Q: What does LAK on r2SCAN geometries give for a Zn atom (bonded to 4 O; 2.83 Å from the defect) at an O vacancy (charge 0; the missing O was bonded to 1 In and 3 Zn; nearest metals Zn at 1.6 Å, In at 1.7 Å, Zn at 1.8 Å, Zn at 2.8 Å and Zn at 3.3 Å) in amorphous InGaZnO4 (remark: such values missed their lab check; a learned potential made the glass; includes a lasting rearrangement of the glass)?
A: The ⁶⁷Zn quadrupolar coupling constant C_Q is -18.0 MHz.

Task: estimate the r2SCAN+rVV10//rev-vdW-DF2 result for SiCl₃OCH(CH₃)₂ adspecies on the Si termination of C54 TiSi₂(111) (remark: the same calculation in rev-vdW-DF2 missed its lab check).
Answer: adsorbate binding energy (negative = attractive) -0.58 eV and E_form relative to CH₄, H₂O, SiH₄, HCl and H₂ gases -1.80 eV

Task: estimate the optB88-vdW//rev-vdW-DF2 result for the reaction CH3N* → CH2N* + H* on Ru(10-15) (remark: not checked against measurements).
Answer: energy change of the surface reaction, each species adsorbed on its own -0.15 eV

Q: What does DD-RSH-CAM give for the La_C defect in 4H-CSi (P6₃mc) (on the 2b site with 4 Si neighbours at a mean 1.88 Å) (remark: this method missed its lab check on levels)?
A: The zero-phonon line (ZPL) for hole capture at q = -1 is 2.36 eV, the E_rel (h⁺ capture at q = -1) is 0.25 eV, the mean phonon energy of the q → q + 1 hole-capture transition with q = -1 is 80 meV, the lower limit on the Huang–Rhys factor for hole capture by a center of charge -1 is 3.1, the crossing-point barrier for nonradiative multiphonon hole capture by the center in charge state -1 is 4.44 eV and the vertical emission energy for radiative hole capture by the -1 state is 2.11 eV.

Q: What does ωB97M-V//ωB97X-D3(BJ) give for the polar dissociation of an isolated B₂(OH)₄ molecule by electron impact to isomerized HOB(OH)B(O)OH⁺ and H⁻ (parent molecule: tetrahydroxydiboron) (remark: not checked against measurements)?
A: The thermochemical threshold at 0 K is 8.62 eV.

Q: What does r²SCAN give for an O atom (bonded to 1 In and 2 Ga at 1.86 to 2.19 Å) in amorphous In-Ga-Zn-O (In:Ga:Zn = 1:2:1) (defect-free, quenched sample 1) (remark: such values missed their lab check; a learned potential made the glass)?
A: The electric quadrupole coupling constant C_Q of the O-17 nucleus is 4.78 MHz and the η (EFG) is 0.54.

Task: estimate the PBE0-D3(BJ) result for gaseous Zn(OMe)2.
Answer: dipole moment of the molecule, μ 1.25 D, HOMO eigenvalue -7.48 eV, calculated HOMO-LUMO energy gap 6.46 eV, zero-point energy (ZPE) 217.2 kJ/mol, standard entropy S° at 298 K 368 J/(mol K) and harmonic ν̃ of the most intense IR band 1131 cm^-1

Task: estimate the CCSD(T)//PBE0-D3(BJ) result for the gas-phase reaction ScCl2(NEt2) → ScCl2 + NEt2 (remark: not checked against measurements).
Answer: DH_298 (bond dissociation enthalpy) 395.7 kJ/mol

Q: What does GGA-PBEsol give for P at the Σ3 (112)[1-10] symmetric tilt grain boundary in fcc Cu (one solute atom per 0.63 nm²) (remark: the same calculation in r2SCAN missed its lab check)?
A: The E_seg at the most favorable segregation site, relative to a substitutional site in bulk Cu (negative if bound) is -0.33 eV.

Task: estimate the LDA on r2SCAN+rVV10 geometries result for a shorted capacitor of polar (Pca21) Hf0.5Zr0.5O2 (111) between Ru(0001) electrodes (6 cation planes thick, ordered alloy, hcp Ru strained to fit the film, abrupt single-domain model, polarization counted from cubic fluorite, with Al in place of all the outermost cations and 1/2 O removed for each outermost cation at its top interface, polarized away from the top interface) (remark: not checked against measurements).
Answer: top-contact Schottky barrier for electrons minus that of the stoichiometric contact 0.10 eV

Task: estimate the DD-RSH-CAM result for the Liᵢ defect in α-quartz O₂Si (remark: a lower state may be missing; the host's gap may be too wide; this method missed its lab check).
Answer: (+/0) level relative to the valence band maximum 9.74 eV and (+/0) level's depth below the conduction band minimum 1.19 eV

Q: What does RPBE//rev-vdW-DF2 give for an adlayer of atomic P on Si-terminated IrSi(011) (axes b < a < c) (1.57 nm² cell) (remark: not checked against measurements)?
A: The adlayer formation energy per adsorbate at 0.6/nm², with gaseous PH₃ and H₂ as reference states is -0.49 eV, the adlayer formation energy per adsorbate at 5.1/nm², with gaseous PH₃ and H₂ as reference states is -0.52 eV, the adlayer formation energy per adsorbate at 7.6/nm², with gaseous PH₃ and H₂ as reference states is -0.52 eV, the adlayer formation energy per adsorbate at 10.2/nm², with gaseous PH₃ and H₂ as reference states is -0.53 eV, the adlayer formation energy per adsorbate at 10.8/nm², with gaseous PH₃ and H₂ as reference states is -0.48 eV and the adlayer formation energy per adsorbate at 15.3/nm², with gaseous PH₃ and H₂ as reference states is -0.22 eV.

Task: estimate the r2SCAN+rVV10 result for perovskite-type SrSnO₃ ((110) film at 0% biaxial strain, space group Pnma, pseudocubic axes a ≤ b) (remark: this method missed its lab check; functionals give different space groups; r2SCAN+rVV10 missed a lab check of how strain shifts anatase's soft mode).
Answer: soft phonon frequency for polarization along a 149 cm^-1, b-axis soft-mode frequency 151 cm^-1, soft-mode frequency ω_s in the c direction 151 cm^-1, fractional soft-mode contribution to ε_ion along a 0.30, relative weight of the soft mode in the phonon part of the permittivity (E ∥ b) 0.15 and Δε_soft/ε_ion along c 0.16

Q: What does ωB97M(2)//PBE0-D3(BJ) give for the gas-phase reaction [Ti(nPr)4]2 → 2 Ti(nPr)4 (remark: not checked against measurements; the dimer is a loose pair)?
A: The dissociation enthalpy at 298 K is 31.3 kJ/mol.

Q: What does detailed balance with unit sticking on r2SCAN+rVV10//rev-vdW-DF2 give for Al(N(CH3)2)I2 adsorbed on Al/Sc-terminated Al3Sc(111) (remark: the same calculation in rev-vdW-DF2 missed its lab check on binding energies)?
A: The log10 of the desorption rate constant in s⁻¹ at 200 °C is -7.0, the log10 of the desorption rate constant in s⁻¹ at 300 °C is -2.7 and the log10 of the desorption rate constant in s⁻¹ at 400 °C is 0.3.

Task: estimate the RPBE on r2SCAN+rVV10 geometries result for single Ni atom on freestanding monolayer 1H-MoS₂ with one Mo and three adjacent S atoms removed from the upper face (remark: the same calculation in r2SCAN+rVV10 missed its lab check).
Answer: binding energy at the most stable site, relative to the free atom (positive = bound) 4.71 eV and energy relative to an adatom on the pristine sheet at its deepest site -2.06 eV

Task: estimate the CCSD(T)//ωB97X-D3(BJ) result for the gas-phase ion-pair formation e⁻ + TiCpMe2 → TiMe2⁺ + Cp⁻ + e⁻ (remark: not checked against measurements).
Answer: thermochemical threshold at 0 K 9.35 eV

Q: What does rev-vdW-DF2 on r2SCAN+rVV10 geometries give for one Cr atom on a defect-free, freestanding hexagonal SiO₂ bilayer (remark: the same calculation in r2SCAN+rVV10 missed its lab check)?
A: The binding energy at the most stable site, relative to the free atom (positive = bound) is 0.15 eV and the E_TS − E_free atom for penetration through the sheet is 0.46 eV.

Q: What does optB88-vdW//rev-vdW-DF2 give for the reaction Al(C2H5)(EtCp)* → Al(EtCp)* + C2H5* on Al/Ir-terminated IrAl(110) (remark: the same calculation in rev-vdW-DF2 missed its lab check; a much lower path may exist; no saddle was found on the path)?
A: The barrier along the proposed path, relative to the adsorbed reactant is 0.91 eV.

Task: estimate the r2SCAN+rVV10 result for the (010) face of orthorhombic NiSi (Pnma, b shortest), initially bare, with bromine adsorbed at an areal density of 3.5 atoms nm⁻² (1.13 nm² cell) (remark: a rebuilt layer, which a real surface needn't reach; from a provisional projection; the starting surface has a lower form).
Answer: mean ICOHP for Br-Si pairs where the added Br binds to 1 Si -6.04 eV and average covalent bond order ICOBI between Br and Si for newly added Br bonded to 1 Si 0.86

Q: What does rev-vdW-DF2 with spin-orbit coupling give for a stack of 3 MoSe₂ monolayers arranged AbA, BcB, CaC from bottom to top (sites lettered from the bottom, anions in capitals) (remark: not checked against measurements)?
A: The calculated bandgap energy is 0.99 eV.

Q: What does r²SCAN give for Al on Si's site in a stack of amorphous SiO2 between Ru(0001) electrodes with 1.1 more O per nm² (10.3 Å from the electrode's outer plane at interface 1, in the amorphous SiO2, at a site bonded to 4 O, 10.5×10¹³ per cm²) (remark: one site in one model)?
A: The q at E_F of the electrode is -1 e, the electron transfer to the electrode from the defect (QTAIM/Bader), number of electrons is -0.53, the Bader charge of the Al atom is 2.59 e and the nearest-neighbor distance of the Al atom, to O is 1.7 Å.

Q: What does CCSD(T)//ωB97X-D3(BJ) give for the gas-phase ion-pair formation e⁻ + HMe-amd → CH3NHC(CH3)NCH2⁺ + H⁻ + e⁻ (parent molecule: N,N'-dimethylacetamidine) (remark: not checked against measurements)?
A: The thermochemical threshold at 0 K is 8.62 eV.

Q: What does LAK on r2SCAN geometries give for an O atom (bonded to 3 In and 1 Ga; 2.88 Å from the defect) at interstitial H (charge +1; as a hydroxyl; nearest metals In at 2.4 Å, Ga at 2.7 Å, In at 2.7 Å, In at 2.8 Å and In at 2.9 Å) in amorphous indium gallium oxide with an atomic In:Ga ratio of 3:1 (remark: such values missed their lab check; a learned potential made the glass)?
A: The electric quadrupole coupling constant C_Q of the O-17 nucleus is 1.52 MHz.